Ag3NbTe2Se2 (#35) was studied in r²SCAN+rVV10, where its G equals 11.1 GPa, its Young's modulus E equals 29.1 GPa, its negative ratio of transverse to axial strain equals 0.30, its volumetric mass density equals 5.71 g/cm3, its bulk modulus equals 24.6 GPa and its universal anisotropy equals 1.0. Within r²SCAN, Ca6MgAg2 (#71) is found to have a G of 11.1 GPa, a Young's modulus E of 29.2 GPa, a negative ratio of transverse to axial strain of 0.31, a volumetric mass density of 2.69 g/cm3, a bulk modulus of 25.9 GPa and a universal anisotropy of 0.07. Within r²SCAN, L12 hafnium trialuminide is found to have a G of 71.3 GPa, a Young's modulus E of 177 GPa, a negative ratio of transverse to axial strain of 0.24, a volumetric mass density of 6.43 g/cm3, a bulk modulus of 114 GPa and a universal anisotropy of 0.08. Experiment gives HfAl3 (I4/mmm) a density of 6.31 g/cm³ (X-ray). BiAlO4 (Cmmm) was studied in r²SCAN, where its G equals 101 GPa, its Young's modulus E equals 259 GPa, its negative ratio of transverse to axial strain equals 0.28, its volumetric mass density equals 7.44 g/cm3, its bulk modulus equals 193 GPa and its universal anisotropy equals 1.5. Ta3CoAl2C (#227) was studied in r²SCAN, where its G equals 169 GPa, its Young's modulus E equals 407 GPa, its negative ratio of transverse to axial strain equals 0.20, its volumetric mass density equals 11.6 g/cm3, its bulk modulus equals 229 GPa and its universal anisotropy equals 0.00. PtAuGa2 (#12) was studied in r²SCAN, where its G equals 23.2 GPa, its Young's modulus E equals 65.6 GPa, its negative ratio of transverse to axial strain equals 0.41, its volumetric mass density equals 12.3 g/cm3, its bulk modulus equals 117 GPa and its universal anisotropy equals 16. Hg2ZnS3 (#156) was studied in r²SCAN, where its G equals 18.5 GPa, its Young's modulus E equals 50.5 GPa, its negative ratio of transverse to axial strain equals 0.37, its volumetric mass density equals 6.56 g/cm3, its bulk modulus equals 62.4 GPa and its universal anisotropy equals 1.2. Within r²SCAN, Fe2Rh6Ir (#12) is found to have a G of 114 GPa, a Young's modulus E of 297 GPa, a negative ratio of transverse to axial strain of 0.30, a volumetric mass density of 12.5 g/cm3, a bulk modulus of 251 GPa and a universal anisotropy of 0.20. Within r²SCAN, Mo5Rh4Pd (#123) is found to have a G of 146 GPa, a Young's modulus E of 373 GPa, a negative ratio of transverse to axial strain of 0.28, a volumetric mass density of 11.4 g/cm3, a bulk modulus of 279 GPa and a universal anisotropy of 0.93. Within r²SCAN, LaPd4As2 (#136) is found to have a G of 43.8 GPa, a Young's modulus E of 119 GPa, a negative ratio of transverse to axial strain of 0.35, a volumetric mass density of 9.50 g/cm3, a bulk modulus of 136 GPa and a universal anisotropy of 0.25. Within r²SCAN, BaCr10S16 (#2) is found to have a G of 38.8 GPa, a Young's modulus E of 96.1 GPa, a negative ratio of transverse to axial strain of 0.24, a volumetric mass density of 3.79 g/cm3, a bulk modulus of 59.7 GPa and a universal anisotropy of 0.40. ScNiRhCu (Pmmm) was studied in r²SCAN, where its G equals 70.3 GPa, its Young's modulus E equals 184 GPa, its negative ratio of transverse to axial strain equals 0.31, its volumetric mass density equals 8.28 g/cm3, its bulk modulus equals 163 GPa and its universal anisotropy equals 0.63. Zr4TiAg (P4/mmm) was studied in r²SCAN, where its G equals 33.6 GPa, its Young's modulus E equals 90.4 GPa, its negative ratio of transverse to axial strain equals 0.35, its volumetric mass density equals 6.74 g/cm3, its bulk modulus equals 97.8 GPa and its universal anisotropy equals 1.4. Within r²SCAN, YRu2P2 (#139) is found to have a G of 107 GPa, a Young's modulus E of 266 GPa, a negative ratio of transverse to axial strain of 0.24, a volumetric mass density of 7.54 g/cm3, a bulk modulus of 167 GPa and a universal anisotropy of 0.31. Within r²SCAN, Zr6CuTe2 (P-62m) is found to have a G of 61.0 GPa, a Young's modulus E of 156 GPa, a negative ratio of transverse to axial strain of 0.28, a volumetric mass density of 7.43 g/cm3, a bulk modulus of 118 GPa and a universal anisotropy of 0.05. Within r²SCAN, BaAgGa2Ge (#44) is found to have a G of 30.2 GPa, a Young's modulus E of 77.0 GPa, a negative ratio of transverse to axial strain of 0.27, a volumetric mass density of 6.68 g/cm3, a bulk modulus of 56.4 GPa and a universal anisotropy of 0.19.